| Formula | Space group | Theory | Remark | Theoretical band gap [eV] | experiment |
|---|---|---|---|---|---|
| C16H14Br2CuN2O4 | C2/c, No. 15 | HSE | - | 2.59 | - |
| CaTbMo2O8 | I-4, No. 82 | HSE | 4f levels left out | 1.58 | - |
| Rb2VCl5 | Fmm2, No. 42 | HSE | - | 3.02 | - |
| Ca4(CN2)N2 | Pnma, No. 62 | GW (G0W0@r²SCAN) | - | 3.05 | - |
| Mn(SO4)Cl | C2/c, No. 15 | HSE | - | 2.58 | - |
| Cs2CdI3Br | Immm, No. 71 | r²SCAN+rVV10 | - | 2.25 | - |
| Pb2SbBr | R-3m, No. 166 | HSE | - | 0.09 | - |
| ZrIrBi | F-43m, No. 216 | HSE | - | 0.91 | - |
| Ba2CaPbSe4 | P2/m, No. 10 | HSE | - | 2.65 | - |
| Y2ScN3 | P-3m1, No. 164 | HSE | - | 0.99 | - |
| Na2BO2(OH) | Pnma | GW (G0W0@r²SCAN) | - | 7.63 | - |
| Tl3CeBi2S6 | C2/m, No. 12 | HSE | - | 1.62 | - |
| C10H18O4 | P-1, No. 2 | HSE | - | 4.95 | - |
| AsSe | Pmma, No. 51 | HSE | - | 0.00 | AsSe (amorphous): optical gap = 2.0 eV (approximate) |
| Tl3PbCd2F9 | P-3m1, No. 164 | HSE | - | 4.41 | - |
| FrMnVF6 | Imma, No. 74 | HSE | - | 3.36 | - |
| Ca2Mg2Bi3 | C2/m | r²SCAN+rVV10 | - | 0.39 | - |
| BaCuBi2 | P4/nmm, No. 129 | r²SCAN+rVV10 | - | 0.00 | - |
| KO2 | Immm, No. 71 | r²SCAN | - | 0.05 | - |
| SrBi3Fe3TiO12 | R3, No. 146 | HSE | - | 3.51 | - |
| C8H16Mn3N6O16 | P-1, No. 2 | r²SCAN+U+rVV10 | - | 2.49 | - |
| ordered CsSn0.25Ge0.75Cl3 | Im-3m, No. 229 | HSE | - | 1.18 | - |
| K3PmDy2S6 | C2/m, No. 12 | HSE | 4f levels left out | 3.18 | - |
| C15H15Hf | P63/m, No. 176 | r²SCAN+rVV10 | - | 1.48 | - |